Compound  Space group  System  Method  Remark  Result  lab value
W4S5Se3  Cm  -  r²SCAN+D3(BJ)  -  cell length a 25.96 Å; length of lattice vector b 3.216 Å; lattice parameter c 5.568 Å; lattice angle β of the conventional cell 102.4 deg  -
Co6Fe  R-3  -  PBEsol  doubtful  electronic DOS in a window of about ±0.4 eV centered on the Fermi energy 1.140 states/eV per atom  -
Co2FeSi  Fm-3m  (110) surface, 5.9 Å film  r2SCAN  -  electronic DOS in a window of about ±0.2 eV centered on the Fermi energy 0.526 states/eV per atom; spin polarisation near the Fermi level -37.35 %; largest on-site spin moment 3.128 Bohr magnetons  -
zinc blende cadmium oxide(110) surface  -  5.4 Å film  r2SCAN  -  surface formation energy 0.93 J/m2  CdO (Fm-3m): mean surface energy = 0.5 J/m² (rough surface enthalpy from heat of dissolution of powder, heat of solution calorimetry)
ordered Sn0.5Si0.5O2(010) surface  Cmmm  9.7 Å film  PBE  -  EA 5.64 eV  -
ordered H2Mg0.5Cd0.5O2  C2/m  -  r²SCAN+D3(BJ)  doubtful  directional harmonic mean hole mass ⟨1/mh*⟩⁻¹ 1.223 mₑ  -
Hf3ZrO8  P-4m2  neutral Zr-on-Hf antisite (site 2 of 2), 48-atom cell, from the pure elements  PET-OMat-S (machine-learned potential)  -  defect formation enthalpy ΔHf 0.27 eV  -
Mg3P4Sb2  P-43m  neutral Sb vacancy (site 2 of 2), 36-atom cell, from the pure elements  SevenNet-l3i5 (machine-learned potential)  -  defect formation enthalpy ΔHf -0.49 eV  -
β-tin(110) surface  -  10.5 Å film  LDA  doubtful: it includes the strain energy of another functional's geometry  surface formation energy 0.67 J/m2  Sn (I41/amd): mean surface energy = 0.685 J/m² (solid-vapour, at the melting point)
fluorite-type nickel disilicide(111) surface  -  12.4 Å film  PBEsol  -  electronic DOS in a window of about ±0.2 eV centered on the Fermi energy 0.305 states/eV per atom  -
Sn3Ge5  P-43m  -  PBE  -  bulk modulus B0 48 GPa  -
HfNb2WO8  Pmmm  -  r2SCAN  -  theoretical bandgap 0.00 eV  -